{"compound": "β-Si3N4", "system": "Ir dopant on a Si site (IrSi), charge state +1", "method": "PBEsol", "remark": "its small supercell probably lowers the symmetry", "on-site force constant of Ir along the softest direction [eV/Å²]": 19.4, "on-site force constant of Ir along the intermediate principal axis [eV/Å²]": 38.9, "Ir self-force constant along the stiffest principal axis [eV/Å²]": 51.7}